DFT results

Ba3SiO5 (I4/mcm), iron substitutional on silicon, 1/4 substitution by vdW-DF-cx → net spin moment of the cell 4 μB, largest spin moment on one atom 2.900 μB
(11-20) ScInAl surface (P-6m2), 9.3 Å thick film by HSE → calculated band gap 0.00 eV
GaAlAsSb (Pmm2), (100) surface, 10.5 Å film by r²SCAN → electron affinity 4.16 eV
(110) Mg8Pt2Ni surface (C2/m), 8.5 Å thick film by WC → density of states within about 0.2 eV of the Fermi level 0.418 states/eV per atom